Computed values

[HSE06] Ag8MgSn2 (space group C2/m) (remark: doubtful: it includes the strain energy of another functional's geometry): formation energy = -0.05 eV per atom
[PBEsol+SOC] Mg3InAlO6 (space group R3m), N substituting for O (site 3 of 6), 1 in 18: net spin moment of the cell = 1 μB, largest spin moment on one atom = 0.495 μB, largest orbital moment on one atom, in size = 0.001 μB
[HSE03] (0001) PPt6Y2 surface (space group R-3m), t_film = 22.7 Å (remark: doubtful: it includes the strain energy of another functional's geometry): surface energy = 0.97 J/m²
[r²SCAN] MoNb3V8 (space group P3m1), zirconium on the niobium site (Zr_Nb) (next to 4 Nb and 12 V), 1 of 9 replaced: density of states within about 0.4 eV of the Fermi level = 0.900 states/eV per atom
[r²SCAN] (100) MoNi2Si2 surface (space group P4/mbm), t_film = 13.4 Å: surface energy = 2.38 J/m²
[vdW-DF-cx] Al2N4ScY (space group C2/m): computed widest gap near the Fermi level = 0.773 eV, computed gap between filled and empty levels = 0.773 eV
[BLYP] BaZrO3 (space group I4/mcm), Br substituting for O (6-fold site), 1 in 24 (remark: doubtful: it includes the strain energy of another functional's geometry): substitution energy = 5.88 eV
[r²SCAN+rVV10] Cd7S2Se4Te2Zn (space group Imm2) (remark: doubtful: it includes the strain energy of another functional's geometry): energy of mixing from Cd4SSe2Te and Zn4SSe2Te in the Amm2 structure = 22.41 meV/atom
[PBEsol] ordered Cs0.5K0.5S (space group P-62m): volume = 34.4 Å³ per atom
[r²SCAN] ordered NbAs0.25P0.75 (space group Pm), germanium on the arsenic site (Ge_As) (site 2 of 2), 1 of 4 replaced: lattice constant a = 6.730 Å, lattice constant b = 3.382 Å, lattice constant c = 11.99 Å, mean distance from the doped site to its 6 nearest neighbours = 2.614 Å, change in volume per atom = 0.006 %
[LDA] rock-salt barium oxide, zirconium on the barium site (Zr_Ba), 1 of 16 replaced: substitution energy = -0.37 eV
[vdW-DF3-opt2] TaWIr6 (space group P-6m2): density of states within about 0.4 eV of the Fermi level = 0.468 states/eV per atom
[r²SCAN+SOC] C4Nb2TaTi (space group P4/mmm): density of states within about 0.4 eV of the Fermi level = 0.317 states/eV per atom
[PBEsol] scheelite-type yttrium orthovanadate, indium on the vanadium site (In_V), 1 of 4 replaced: net spin moment of the cell = 2.001 μB, largest spin moment on one atom = 0.300 μB
[r²SCAN] (100) Al2Au2Y surface (space group I4/mmm), t_film = 8.2 Å: mean distance to the nearest neighbour = 2.634 Å, distance between the film's outermost nuclei = 6.297 Å, shortest distance between two atoms = 2.513 Å
[PBEsol] CdGeO4Zn (space group Cm), neutral oxygen-site vacancy (V_O) (site 2 of 8), calculated in a cell of 28 atoms (remark: doubtful: the cell isn't fully relaxed): computed widest gap near the Fermi level = 1.440 eV, computed gap between filled and empty levels = 1.440 eV
[LDA] (11-20) AlAs3Ga3P surface (space group P3m1), t_film = 9.9 Å: computed band gap = 1.30 eV
[HSE06] AuNiPdZn3 (space group I4/mmm): volume = 14.0 Å³ per atom
[r²SCAN] ordered Hf1.5Zr0.5N (space group C2/m): lattice constant a = 11.81 Å, lattice constant b = 3.241 Å, lattice constant c = 11.22 Å
[r²SCAN] lapieite (CuNiS3Sb), (010) slab, t_film = 11.1 Å: electron affinity = 5.03 eV
[LDA+SOC] (010) CHf4N5Zr2 surface (space group C2/m), t_film = 9.6 Å: density of states within about 0.2 eV of the Fermi level = 0.391 states/eV per atom
[PBEsol] AgAu4Mg2Zn (space group P4/mmm), neutral nitrogen interstitial (N_i), 32-atom host supercell, chemical potentials taken from the elemental phases (remark: doubtful): formation energy = 2.11 eV
[HSE06] C14 Cr2Ti, platinum on the chromium site (Pt_Cr) (6-fold site), 1 of 24 replaced: substitution energy = -2.56 eV
[r²SCAN-L] NaGeP (space group R3m): computed widest gap near the Fermi level = 0.860 eV, computed gap between filled and empty levels = 0.860 eV